We ran r²SCAN+DMFT at 600 K, paramagnetic on tetragonal ThMnSiN [P4/nmm] (double counting: following, bands: r2scan, kelvin: 600) and found that its DMFT spectral gap in the paramagnetic state is 0.0 eV, its long-time local moment from DMFT is 2.47 Bohr magnetons and its DMFT instantaneous local magnetic moment is 2.98 Bohr magnetons.

We ran DFT-PBEsol on Mg3CrTi2N6 [P2/c] and found that its enthalpy of formation is -1.2 eV/atom.

We ran r²SCAN+rVV10 on SmAlSF4 [Pm] and found that its calculated density is 4.85 g/cm3 and its formation energy ΔEcp relative to the most competing phases is 68 meV/atom.

We ran DFT (r2SCAN) on Cu2NbO3 [P2/c] (remark: the magnetic order is undecided) and found that its maximum magnetic moment on an individual atom is 0.62 Bohr magnetons, its μ0M is 0.04 T, its absolute value of the spin polarization at EF is 49 % and its energetic preference for ferromagnetism over the lowest-lying alternative ordering is 0.0 meV per magnetic atom.

When InZr3N5 [P-1] is calculated with DFT (r2SCAN), the calculated density is 6.20 g/cm3, the formation energy ΔEcp relative to the most competing phases is 44 meV/atom and the cohesive energy is 6.21 eV/atom.

We ran r²SCAN+rVV10 on the tetragonal AgCu₂AsS₄(123) surface [I-4] (remark: may be polar) and found that its γ_surf is 0.5 J m⁻².

When Co2ZrAl [Fm-3m] is calculated with DFT (r2SCAN), the calculated density is 6.98 g/cm3, the formation energy ΔEcp relative to the most competing phases is -86 meV/atom, the cohesive energy is 5.20 eV/atom and the DOS(EF) is 0.24 per eV per atom.

We ran r²SCAN+rVV10 on triclinic ordered InTe₀.₅S₂.₅ [P1] and found that its volume is 28 Å^3/atom.

We ran r²SCAN+U on tetragonal RbKMnV₂O₇ [P4₂/mnm] and found that its volume is 18 Å^3/atom.

We ran DFT (r2SCAN) on orthorhombic Al₂WO₅ [Pnnm] and found that its enthalpy of formation is -2.7 eV/atom.

We ran DFT (r2SCAN) on rhombohedral Zr₃O₂ [R3m] and found that its theoretical minimum direct band gap is 0.48 eV.

We ran DFT (r2SCAN) on tetragonal Ni₂Pd₅Zn [I4/mmm] and found that its enthalpy of formation is -0.2 eV/atom.

We ran DFT-PBEsol on hexagonal AcCoNi₄ [P-6m2] and found that its total magnetic moment per atom is 0.4 Bohr magnetons per atom.

When monoclinic ScNbF₇ [C2/m] is calculated with r²SCAN+rVV10, the maximum magnetic moment on an individual atom is 0.52 Bohr magnetons, the μ0M is 0.00 T and the energetic preference for ferromagnetism over the lowest-lying alternative ordering is -5 meV per magnetic atom.

We ran hybrid DFT (HSE06) on orthorhombic ordered Ta₀.₅Nb₀.₅S₂ [Pmma] and found that its theoretical minimum direct band gap is 0.61 eV.

We ran r²SCAN+rVV10 on triclinic Sb₂Si₃S₆ [P-1] and found that its volume is 25 Å^3/atom.